First-principles data

r²SCAN run on Zr-Ag-Al-Ga compound Zr4Ag4Al3Ga (space group Imm2) finished: E_f = -0.34 eV atom⁻¹
PET-OMat-S (machine-learned potential) run on Al2AsSb (space group C222) finished: E_f = -0.30 eV atom⁻¹
r2SCAN+D3(BJ)-ATM run on palmierite-type Sr3V2O8 finished: E_f = -3.16 eV atom⁻¹
r²SCAN run on Ti-Pt-Al compound Ti6PtAl (space group Pm-3) finished: E_f = -0.46 eV atom⁻¹
PET-OMat-S (machine-learned potential) run on tantalum zirconium titanium nitride TaZr3Ti2N6 (space group P-3m1) finished: E_f = -1.63 eV atom⁻¹
MACE-MPA-0 (machine-learned potential) run on cesium niobium oxide CsNbO3 (space group P4mm) finished: E_f = -2.52 eV atom⁻¹
LDA run on Ag1 In5 S4 Se4 (space group P-42m) (remark: doubtful: it includes the strain energy of another functional's geometry) finished: E_f = -0.49 eV atom⁻¹
PBEsol run on Pd-Ni-Cu-In compound PdNiCuIn (space group I-4m2) finished: E_f = -0.23 eV atom⁻¹
optPBE-vdW run on La3In2Al (space group P-3m1) finished: E_f = -0.48 eV atom⁻¹
RPA@r2SCAN run on magnesium zirconium nitride MgZrN2 (space group I4_1/amd) finished: E_f = -1.53 eV atom⁻¹
LDA run on Br1 Cl2 Na1 (space group R-3m) finished: E_f = -1.05 eV atom⁻¹
revTPSS run on La1 O6 Sb1 Sn1 (space group P312) (remark: doubtful: it includes the strain energy of another functional's geometry) finished: E_f = -2.19 eV atom⁻¹
HSE06 run on SnHfO3 (space group R3m) finished: E_f = -2.54 eV atom⁻¹
PET-OMat-S (machine-learned potential) run on CaMgLi (space group I4mm) finished: E_f = -0.04 eV atom⁻¹
r²SCAN run on sodium sulfide Na2S5 (space group C2/m) finished: E_f = -0.53 eV atom⁻¹; vs measured: Na2S5 (Pnma): formation enthalpy = -410 kJ/mol (298.15 K)
PET-OMAD-S (machine-learned potential) run on SiGe7 (space group I-42m) finished: E_f = 0.00 eV atom⁻¹
r²SCAN run on rubidium scandium indium iodide RbScIn2I6 (space group R3) finished: E_f = -1.25 eV atom⁻¹
HSE06 run on La2AlSi2 (space group Immm) (remark: doubtful: it includes the strain energy of another functional's geometry) finished: E_f = -0.72 eV atom⁻¹
MS1 run on Nb2CSb MAX phase (space group P63/mmc) finished: E_f = -0.44 eV atom⁻¹
r²SCAN run on Ge1 Pd5 Si4 (space group P4/mmm) finished: E_f = -0.21 eV atom⁻¹
r²SCAN run on Al3P2As (space group C222) finished: E_f = -0.70 eV atom⁻¹
SCAN run on YVO4 (space group Cmcm) (remark: doubtful: it includes the strain energy of another functional's geometry) finished: E_f = -3.28 eV atom⁻¹
LDA run on Ta-W-Li compound Ta5WLi4 (space group Cmmm) finished: E_f = 0.35 eV atom⁻¹
optB88-vdW run on zinc cadmium iodide ZnCdI4 (space group P222_1) finished: E_f = -0.91 eV atom⁻¹